Computed values

compound & space group & method & result \\
\hline
barium silver lead fluoride BaAgPb2F8 & P-1 & r²SCAN shifted to the HSE06 gap & refractive index n at 36° from [100] (λ = 589 nm) 1.71; principal index of refraction at λ = 589 nm with vibration direction 36° from c 1.79; refractive index for 589 nm light polarised at an angle of 40° to the b-axis 1.87 \\
HfZnPN & R-3m & r²SCAN shifted to the HSE06 gap & ordinary-ray index of refraction at a wavelength of 589 nm 3.81; c-axis refractive index at 589 nm 3.98 \\
Cs2RbHfOF5 & I4mm & r²SCAN shifted to the HSE06 gap & ordinary-ray index of refraction at a wavelength of 589 nm 1.54; c-axis refractive index at 589 nm 1.60 \\
rubidium lithium titanium bromide Rb2LiTiBr6 & C2/m & r²SCAN+U+rVV10 shifted to the HSE06 gap & refractive index n at 28° from [100] (λ = 589 nm) 1.88; refractive index nb at 589 nm 1.90; principal index of refraction at λ = 589 nm with vibration direction 25° from c 1.93 \\
Zn2O(SO4) & C2/m & r²SCAN shifted to the HSE06 gap & principal index of refraction at λ = 589 nm with vibration direction 11° from c 1.67; refractive index n at 41° from [100] (λ = 589 nm) 1.70; refractive index nb at 589 nm 1.70 \\
rubidium beryllium oxide Rb2BeO2 & C2/m & r²SCAN shifted to the HSE06 gap & principal index of refraction at λ = 589 nm with vibration direction 16° from c 1.62; refractive index nb at 589 nm 1.62; refractive index n at 27° from [100] (λ = 589 nm) 1.67 \\
BaZnSiS4 & Fdd2 & r²SCAN+rVV10 shifted to the HSE06 gap & n (E ∥ a, λ = 589 nm) 2.23; refractive index nb at 589 nm 2.16; c-axis refractive index at 589 nm 2.25 \\
lead plutonium vanadium oxide PbPuV2O8 & C2/m & r²SCAN shifted to the HSE06 gap & refractive index nb at 589 nm 2.06; n (E ∥ a, λ = 589 nm) 2.09; c-axis refractive index at 589 nm 2.17 \\
CsAuP2S7 & C2/c & r²SCAN+rVV10 shifted to the HSE06 gap & principal index of refraction at λ = 589 nm with vibration direction 41° from c 2.27; refractive index nb at 589 nm 2.36; refractive index n at 41° from [100] (λ = 589 nm) 2.81 \\
K2CuVSe4 & Fddd & r²SCAN+rVV10 shifted to the HSE06 gap & n (E ∥ a, λ = 589 nm) 3.36; refractive index nb at 589 nm 3.12; c-axis refractive index at 589 nm 2.77 \\
ordered Cd0.5Zn0.5Te0.5Se0.5 & R3m & r²SCAN+rVV10 shifted to the HSE06 gap & ordinary-ray index of refraction at a wavelength of 589 nm 2.84; c-axis refractive index at 589 nm 2.92 \\
barium bismuth sulfide Ba4Bi2S & C2/m & r²SCAN+rVV10 shifted to the HSE06 gap & refractive index nb at 589 nm 3.00; principal index of refraction at λ = 589 nm with vibration direction 51° from c 3.43; refractive index n at 26° from [100] (λ = 589 nm) 3.54 \\
Rb2HgB9Se9 & P-1 & r²SCAN shifted to the HSE06 gap & refractive index for 589 nm light polarised at an angle of 40° to the b-axis 2.09; refractive index for 589 nm light polarised at an angle of 51° to the b-axis 2.29; refractive index n at 37° from [100] (λ = 589 nm) 2.32 \\
C15H15N3O2S & P-1 & r²SCAN+rVV10 shifted to the HSE06 gap & refractive index n at 47° from [100] (λ = 589 nm) 1.61; principal index of refraction at λ = 589 nm with vibration direction 10° from c 1.95; refractive index for 589 nm light polarised at an angle of 42° to the b-axis 2.45 \\
Ca2NCl (calcium nitride chloride) & R-3m & r²SCAN shifted to the HSE06 gap & ordinary-ray index of refraction at a wavelength of 589 nm 2.11; c-axis refractive index at 589 nm 2.12 \\
(ClO2)BF4 & Cc & r²SCAN+rVV10 shifted to the HSE06 gap & principal index of refraction at λ = 589 nm with vibration direction 32° from c 1.48; refractive index n at 42° from [100] (λ = 589 nm) 1.70; refractive index nb at 589 nm 1.77 \\
C11H9CeN2O7 & P-1 & r²SCAN+rVV10 shifted to the HSE06 gap & refractive index for 589 nm light polarised at an angle of 17° to the b-axis 1.54; refractive index n at 32° from [100] (λ = 589 nm) 1.72; principal index of refraction at λ = 589 nm with vibration direction 35° from c 1.85 \\
C8H24As6BiN2RbS12 & R-3 & r²SCAN shifted to the HSE06 gap+SOC & ordinary-ray index of refraction at a wavelength of 589 nm 2.68; c-axis refractive index at 589 nm 2.28 \\
ordered BaHf0.75Ti0.25O3 & Amm2 & r²SCAN shifted to the HSE06 gap & n (E ∥ a, λ = 589 nm) 2.09; refractive index nb at 589 nm 2.09; c-axis refractive index at 589 nm 2.06 \\
rubidium neodymium chromium oxide RbNdCr2O8 & P-3m1 & r²SCAN shifted to the HSE06 gap & ordinary-ray index of refraction at a wavelength of 589 nm 1.92; c-axis refractive index at 589 nm 1.96 \\
LiBa2AgO4 & P4/mmm & r²SCAN shifted to the HSE06 gap & ordinary-ray index of refraction at a wavelength of 589 nm 2.45; c-axis refractive index at 589 nm 1.94 \\
scheelite LiEuF4 & - & r²SCAN shifted to the HSE06 gap & ordinary-ray index of refraction at a wavelength of 589 nm 1.47; c-axis refractive index at 589 nm 1.49 \\
AgSn2(PO4)3 & R-3 & r²SCAN shifted to the HSE06 gap & ordinary-ray index of refraction at a wavelength of 589 nm 1.66; c-axis refractive index at 589 nm 1.68 \\
lithium promethium thulium telluride Li4Pm3TmTe8 & R-3m & r²SCAN+rVV10 shifted to the HSE06 gap & ordinary-ray index of refraction at a wavelength of 589 nm 3.35; c-axis refractive index at 589 nm 3.08 \\
C8H5NOS2 & Pna21 & r²SCAN+rVV10 shifted to the HSE06 gap & n (E ∥ a, λ = 589 nm) 2.14; refractive index nb at 589 nm 2.07; c-axis refractive index at 589 nm 2.00 \\
Cs2TiTe2Se & P-1 & r²SCAN+rVV10 shifted to the HSE06 gap & refractive index n at 19° from [100] (λ = 589 nm) 2.11; refractive index for 589 nm light polarised at an angle of 37° to the b-axis 2.64; principal index of refraction at λ = 589 nm with vibration direction 32° from c 2.75 \\
radium manganese chloride RaMnCl5 & Cc & r²SCAN+U+rVV10 shifted to the HSE06 gap & principal index of refraction at λ = 589 nm with vibration direction 7° from c 1.86; refractive index at 589 nm nearly normal to the bc plane 2.18; refractive index nb at 589 nm 2.21 \\
PaBr4F & I4/m & r²SCAN+rVV10 shifted to the HSE06 gap & ordinary-ray index of refraction at a wavelength of 589 nm 2.13; c-axis refractive index at 589 nm 1.70 \\
lead mercury fluoride Pb4HgF10 & R-3m & r²SCAN shifted to the HSE06 gap & ordinary-ray index of refraction at a wavelength of 589 nm 1.83; c-axis refractive index at 589 nm 1.84 \\
Ca2O(SO4) & C2/m & r²SCAN shifted to the HSE06 gap & refractive index at 589 nm nearly normal to the bc plane 1.68; principal index of refraction at λ = 589 nm with vibration direction 3° from c 1.69; refractive index nb at 589 nm 1.69 \\
potassium cerium holmium oxide K4CeHo3O8 & R-3m & r²SCAN+U shifted to the HSE06 gap & ordinary-ray index of refraction at a wavelength of 589 nm 1.86; c-axis refractive index at 589 nm 1.78 \\
PdO2 (palladium dioxide) & P-3m1 & r²SCAN+rVV10 shifted to the HSE06 gap & ordinary-ray index of refraction at a wavelength of 589 nm 3.57; c-axis refractive index at 589 nm 2.78 \\